the Rh(acac)(cod)/HCOOH thermal ALD process for Rh on Rh(211) (doses: 10 Pa for 2 s then 100 Pa for 10 s, with 5 s purges, acac: acetylacetonate, cod: 1,5-cyclooctadiene) was studied in a mean-field microkinetic model on rev-vdW-DF2 (worse than guessing on published processes) (remark: this model missed its lab check; every site acts as a step edge in the model; the precursor already loosens a ligand as it lands; the model has no sink for the precursor's carbon, so any that stays limits growth; self-limited growth, with solid C favoured), where its net Rh growth per cycle at 300 °C equals 0.65 atoms/nm².